Simulation summary

According to r2SCAN+SOC, a neutral ruthenium antisite on the molybdenum site (Ru_Mo) in tetragonal MoRu4Al3 (I4/mmm) (32-atom supercell) has a N(E) within ~0.4 eV of EF of 0.537 states/eV per atom.
According to hybrid DFT (HSE06), orthorhombic KNi2Te2 (Fmmm) (remark: doubtful: it relaxed to a cell whose proportions differ from the given one's by over 8%) has a N(E) within ~0.4 eV of EF of 0.607 states/eV per atom.
According to DFT (PBEsol), scandium replacing tantalum (Sc_Ta) in C15 Laves phase TaV2 (1 in every 8 substituted) has a N(E) within ~0.4 eV of EF of 1.438 states/eV per atom.
At the optB88-vdW level, a neutral Hf vacancy in HfGaS (P4/nmm) (24-atom cell) shows a N(E) within ~0.4 eV of EF of 0.469 states/eV per atom.